First-principles data

- InGa₂BSb₄ [Pm], +2% biaxial strain in the (001) plane: GGA-PBEsol (remark: doubtful: the average over energy may be far from the value at the Fermi level itself, and can even change the other way) density of states within about 0.2 eV of the Fermi level 0.074 states/eV per atom
- hafnium silicide (Hf₃Si₂) [P4/mbm], -3% biaxial strain in the (110) plane: AM05 density of states within about 0.2 eV of the Fermi level 0.635 states/eV per atom, energy relative to the unstrained cell 30.92 meV/atom, mean in-plane stress, positive in tension -9.941 GPa
- Mg₂Hf₂AsP₃ [Pm], at 3 GPa: MN12-L density of states within about 0.2 eV of the Fermi level 0.118 states/eV per atom
- CoCuIn3 [P3m1]: LDA density of states within about 0.2 eV of the Fermi level 0.385 states/eV per atom
- lanthanum titanium silicide (LaTi₂Si₄) [I4/mmm], on the lattice of LaTi2Ga4: SOGGA density of states within about 0.2 eV of the Fermi level 0.519 states/eV per atom
- beta-NbH: LDA density of states within about 0.2 eV of the Fermi level 0.280 states/eV per atom, mean Fermi velocity 6.437 10⁵ m/s
- TaW4Ti [Cmm2]: GGA-PBEsol density of states within about 0.2 eV of the Fermi level 0.844 states/eV per atom, shear modulus (Hill average) 103.4 GPa, Young's modulus (Hill average) 272.9 GPa, Drude plasma energy (mean over directions) 5.697 eV, resistivity times mean free path, ρλ (mean over directions) 8.690 10⁻¹⁶ Ω m², Poisson's ratio (Hill average) 0.320
- AgPtCu [P4/nmm]: PBEsol+SOC density of states within about 0.2 eV of the Fermi level 0.442 states/eV per atom
- Mo-Cu compound MoCu₃ [Pmm2]: vdW-DF-cx density of states within about 0.2 eV of the Fermi level 0.632 states/eV per atom, mean Fermi velocity 3.104 10⁵ m/s
- Ta-Cu compound TaCu₃ [I4/mmm], on the lattice of TaNi3: LDA (VWN) density of states within about 0.2 eV of the Fermi level 0.648 states/eV per atom, mean Fermi velocity 3.573 10⁵ m/s
- Ni-Ag-Ga-Al compound NiAgGaAl [F-43m]: optB88-vdW density of states within about 0.2 eV of the Fermi level 0.269 states/eV per atom, mean Fermi velocity 9.742 10⁵ m/s
- niobium cadmium iodide (NbCdI₄) [C2/m], on the lattice of VCdI4: rVV10 density of states within about 0.2 eV of the Fermi level 1.053 states/eV per atom
- platinum rhodium boride (PtRhB₂) [I-4m2], at 3 GPa: r²SCAN+D3(BJ)+SOC density of states within about 0.2 eV of the Fermi level 0.460 states/eV per atom, mean Fermi velocity 4.826 10⁵ m/s
- Mg4RhCu [I422], +2.25% shear strain between [110] and [001]: GGA-PBEsol density of states within about 0.2 eV of the Fermi level 0.244 states/eV per atom, energy relative to the unstrained cell 1.082 meV/atom, shear stress 0.857 GPa
- Zr4O [Pm-3m]: r²SCAN+rVV10 density of states within about 0.2 eV of the Fermi level 0.665 states/eV per atom
- rock salt CdSe: AM05 density of states within about 0.2 eV of the Fermi level 0.316 states/eV per atom, mean Fermi velocity 4.103 10⁵ m/s
- La-Au-Zn-Ga compound LaAuZnGa₂ [I-4m2], on the lattice of LaCuZnGa2: HSE06 density of states within about 0.2 eV of the Fermi level 0.280 states/eV per atom
- tantalum indium sulfide (TaInS₂) [P-6m2]: TPSS density of states within about 0.2 eV of the Fermi level 0.347 states/eV per atom, mean Fermi velocity 5.166 10⁵ m/s
- Mg-Pd compound Mg₂Pd [I4/mmm], on the lattice of Ti2Pd: GGA-PBEsol density of states within about 0.2 eV of the Fermi level 0.336 states/eV per atom, mean Fermi velocity 8.423 10⁵ m/s, Drude plasma energy (mean over directions) 7.165 eV, Drude plasma energy (in the basal plane) 7.490 eV, Drude plasma energy (along c) 6.466 eV, resistivity times mean free path, ρλ (mean over directions) 9.527 10⁻¹⁶ Ω m²
- Pd3In [Pm-3m], -0.8% uniaxial strain along [110]: mBEEF density of states within about 0.2 eV of the Fermi level 0.779 states/eV per atom, mean Fermi velocity 3.711 10⁵ m/s, energy relative to the unstrained cell 0.333 meV/atom, uniaxial stress, positive in tension -0.863 GPa
- Ga4PAsSb2 [R3m]: r²SCAN density of states within about 0.2 eV of the Fermi level 0.021 states/eV per atom
- Ti-Mo-Ir compound TiMo₅Ir₂ [P-4m2]: OFR2 density of states within about 0.2 eV of the Fermi level 1.000 states/eV per atom
- Ta-Zn-Rh-Al compound TaZnRhAl [F-43m]: r²SCAN+SOC density of states within about 0.2 eV of the Fermi level 0.542 states/eV per atom, mean Fermi velocity 3.813 10⁵ m/s
- Nb2GaC MAX phase [P63/mmc]: GGA-PBEsol density of states within about 0.2 eV of the Fermi level 0.428 states/eV per atom
- Pt: LDA (VWN) density of states within about 0.2 eV of the Fermi level 1.837 states/eV per atom, mean Fermi velocity 4.220 10⁵ m/s, Drude plasma energy (mean over directions) 8.716 eV, resistivity times mean free path, ρλ (mean over directions) 3.491 10⁻¹⁶ Ω m²; vs experimental value: plasma energy 6.6 eV (300 K, infrared Drude fit)
- TaVSn2 [I4mm], at 1 GPa: MS-B86bl density of states within about 0.2 eV of the Fermi level 0.851 states/eV per atom, mean Fermi velocity 3.071 10⁵ m/s
- AgIBr₆ [Fm-3m]: SCAN density of states within about 0.2 eV of the Fermi level 0.167 states/eV per atom
- Mn-Pd-Ga compound MnPd₂Ga [Fm-3m]: GGA-PBEsol density of states within about 0.2 eV of the Fermi level 0.486 states/eV per atom, mean Fermi velocity 6.291 10⁵ m/s, spin polarisation near the Fermi level -20.02 %, largest spin moment on one atom 3.797 μB
- Sc-Ru-Rh-Ga compound ScRuRhGa [F-43m]: HSE06 density of states within about 0.2 eV of the Fermi level 0.433 states/eV per atom, mean Fermi velocity 6.493 10⁵ m/s, shear modulus (Hill average) 84.97 GPa, Young's modulus (Hill average) 221.0 GPa, elastic constant C11 305.8 GPa, elastic constant C12 124.2 GPa
- scandium zirconium telluride (Sc₂ZrTe₄) [Cmmm]: GGA-PBEsol density of states within about 0.2 eV of the Fermi level 0.601 states/eV per atom, shear modulus (Hill average) 34.17 GPa, Young's modulus (Hill average) 84.80 GPa, Poisson's ratio (Hill average) 0.241, longitudinal speed of sound in a polycrystal 4.037 km/s, transverse speed of sound in a polycrystal 2.359 km/s
- AuF2 [Cmce], +1% uniaxial strain along [001]: r²SCAN+D3(BJ) density of states within about 0.2 eV of the Fermi level 0.447 states/eV per atom, energy relative to the unstrained cell 0.088 meV/atom, uniaxial stress, positive in tension 0.202 GPa
- Zr-Cu-Ga compound ZrCuGa [F-43m]: LDA density of states within about 0.2 eV of the Fermi level 0.069 states/eV per atom